Simulation summary

We ran DD-PBE0 on HSE06 geometries on Mg on Hf's site next to Zr on Hf's site in monoclinic HfO2 [P21/c] (charge -1, spin 1/2, about C1 symmetry, nucleus: Hf with 7 O at 2.03 to 2.21 Å, 2.16 Å from the atom with the most spin) (remark: this charge is never the stable one; the isotropic part lacks core polarization) and found that its isotropic component of the ¹⁷⁷Hf hyperfine tensor is -19.1 MHz and its ¹⁷⁷Hf dipolar HFC A_dip (A∥ = A_iso + 2A_dip) is -0.84 MHz.